First-principles data

| crystal | symmetry | system | method | remark | result |
|---|---|---|---|---|---|
| additional magnesium atom in the amorphous TaC matrix | - | relaxed from the largest voids, site-averaged | DFT-r2SCAN | a learned potential made the glass | electrons lost by Mg at the lowest-barrier hop's transition state (Bader analysis) 1.61 e; Bader volume of Mg at the transition state of the easiest hop 5.6 Å³; Mg magnetic moment at the saddle point of the easiest hop 0.0 Bohr magnetons; nearest-neighbour distance of Mg at the saddle point of the lowest-barrier hop 2.10 Å |
| beta-gallia | C2/m, no. 12 | defect pair of magnesium on the gallium site and an oxygen vacancy, charge +1, on the O site with 4 Ga at 1.87 to 2.08 Å and the Ga site with 6 O at 1.94 to 2.08 Å, atom: Mg with 5 O at 1.91 to 2.11 Å, part of the defect | DFT-r2SCAN | - | Mg Bader charge q (ground state) 1.68 e |
| InGaZnO4 | P2/m | Al on Ga's site next to Mg on Zn's site, Ga and Zn ordered in rows, charge 0, atom: Mg with 5 O at 1.97 to 2.20 Å, part of the defect | DFT-r2SCAN | - | Mg Bader charge q (ground state) 1.67 e |
| additional magnesium atom in the amorphous W2N matrix | - | relaxed from the largest voids, site-averaged | DFT-r2SCAN | a learned potential made the glass | electrons lost by Mg at the lowest-barrier hop's transition state (Bader analysis) 1.66 e; Bader volume of Mg at the transition state of the easiest hop 4.9 Å³; Mg magnetic moment at the saddle point of the easiest hop 0.0 Bohr magnetons; nearest-neighbour distance of Mg at the saddle point of the lowest-barrier hop 1.98 Å |
| additional magnesium atom in the amorphous In2O3 matrix | - | net charge +2, mean of the cells | DFT-r2SCAN | a learned potential made the glass | QTAIM charge of Mg at the transition state of migration 1.73 e; net spin moment at the transition state of migration 0 Bohr magnetons; nearest-neighbor distance of Mg at the transition state of migration 1.93 Å; strain energy of the amorphous host at the migration saddle point 3.79 eV |
| magnesia | Fm-3m, no. 225 | oxygen vacancy, net charge +2 e | DFT-r2SCAN | - | average Bader charge of 6 Mg atoms 2.3 Å from the defect center 1.65 e; average Bader charge of 10 O atoms 2.9 Å from the defect center -1.67 e |
| tantalum disilicide | P6_222, no. 180 | magnesium on the silicon site | DFT-r2SCAN | - | Mg Bader charge 1.56 e; local magnetic moment on Mg 0.0 Bohr magnetons; relaxation volume 6.2 Å³; shortest Mg-Si interatomic distance 2.59 Å; shortest Mg-Ta interatomic distance 2.70 Å |
| one Mg atom on free-standing monolayer h-BN with a single N vacancy | - | where it lands from above | r2SCAN+rVV10 | - | q_Bader(Mg) 0.58 e; Hirshfeld atomic spin moment, Mg 0.63 Bohr magnetons; net magnetic moment (spin) 1 Bohr magnetons; nearest-neighbour Mg–B distance 2.42 Å |
| additional magnesium atom in the amorphous Ta4N5 matrix | - | relaxed from the largest voids, site-averaged | DFT-r2SCAN | a learned potential made the glass | QTAIM charge of Mg at the equilibrium position 1.70 e; Bader atomic volume of Mg in the relaxed resting position 5.0 Å³; Mg magnetic moment at the energy minimum 0.0 Bohr magnetons; relaxed NN distance around Mg 2.07 Å |
| additional magnesium atom in the amorphous Zr2Al2O7 matrix | - | net charge +2, mean of the cells | DFT-r2SCAN | a learned potential made the glass | QTAIM charge of Mg at the transition state of migration 1.74 e; net spin moment at the transition state of migration 0 Bohr magnetons; nearest-neighbor distance of Mg at the transition state of migration 1.89 Å; strain energy of the amorphous host at the migration saddle point 2.92 eV |
| one Mg atom on substrate-free monolayer 1H-TaS2 with one vacant Ta site | - | at the relaxed adatom position | rev-vdW-DF2 | - | q_Bader(Mg) 1.64 e; Hirshfeld atomic spin moment, Mg 0.00 Bohr magnetons; net magnetic moment (spin) 0 Bohr magnetons; nearest-neighbour Mg–S distance 2.59 Å; nearest-neighbour Mg–Ta distance 3.30 Å |
| wurtzite zinc(II) oxide | P6_3mc, no. 186 | defect pair of magnesium on the zinc site and silicon on the zinc site, charge +2, atom: Mg with 4 O at 1.94 to 2.06 Å, part of the defect | DFT-r2SCAN | - | Mg Bader charge q (ground state) 1.67 e |
| indium(III) phosphide | F-43m, no. 216 | magnesium on an indium site at a coherent twin boundary (CTB) on (111), rotational twin, defect charge q = -1 | r2SCAN (VASP) | - | Bader charge on Mg at the site closest to the fault plane 1.6 e; distance from Mg on the site closest to the fault plane to its nearest P neighbor 2.530 Å; distance of the Mg atom from its nominal position when occupying the site nearest the fault plane 0.01 Å; magnesium Bader net charge away from the fault (bulk-like site) 1.6 e; d_min(Mg–P) far from the fault 2.526 Å; off-center displacement of Mg far from the fault 0.00 Å |
| α-quartz SiO2 | P3221 | Mg on Si's site next to Sn on Si's site, charge -2, atom: Mg with 4 O at 1.87 to 1.93 Å, part of the defect | DFT-r2SCAN | - | Mg Bader charge q (ground state) 1.66 e |
| an extra Mg atom in amorphous SiO2 | - | charge 0, mean over cells' lowest sites | DFT-r2SCAN | a learned potential made the glass | q_Bader(Mg) 1.77 e; net magnetic moment (spin) 0 Bohr magnetons |
| beta-trisilicon tetranitride | - | defect pair of magnesium on the silicon site and an oxygen interstitial, charge -2, atom: Mg with 4 N at 1.94 to 2.02 Å and 1 O at 2.04 Å, part of the defect | DFT-r2SCAN | - | Mg Bader charge q (ground state) 1.62 e |
| aluminium antimonide | F-43m, no. 216 | Mg_Al at the (111) intrinsic stacking fault, net charge -1 e | r2SCAN (VASP) | - | Bader charge on Mg at the site closest to the fault plane 1.5 e; distance from Mg on the site closest to the fault plane to its nearest Sb neighbor 2.766 Å; distance of the Mg atom from its nominal position when occupying the site nearest the fault plane 0.01 Å; magnesium Bader net charge away from the fault (bulk-like site) 1.5 e; d_min(Mg–Sb) far from the fault 2.755 Å; off-center displacement of Mg far from the fault 0.00 Å |
| single Mg atom on free-standing graphene with a six-atom vacancy (one ring removed) whose 6 edge atoms are substituted by N | - | at the relaxed adatom position | r2SCAN+rVV10 | - | q_Bader(Mg) 1.75 e; nearest-neighbour Mg–N distance 2.10 Å |